DFT-r2SCAN run on SnGe3Pb6 (No. 44) finished: mean atomic volume = 35.1 Å3/atom
DFT-r2SCAN run on Ga5B2P4Sb3 (No. 160) finished: mean atomic volume = 20.8 Å3/atom
DFT-r2SCAN run on Mo4GeC2As (P-6m2) finished: mean atomic volume = 13.3 Å3/atom
DFT-PBEsol run on Bi6Se5 (C2/m) finished: mean atomic volume = 27.9 Å3/atom
DFT-PBEsol run on Al2Ag3Sr (No. 191) finished: mean atomic volume = 20.1 Å3/atom
DFT-HSE06 run on GaAl2ScN4 (No. 65) finished: mean atomic volume = 9.4 Å3/atom
PET-OMat-S (machine-learned potential) run on CdZnK2As2 (No. 115) finished: mean atomic volume = 27.0 Å3/atom
rVV10 run on C2H6Br5SeTa (No. 36) finished: mean atomic volume = 19.6 Å3/atom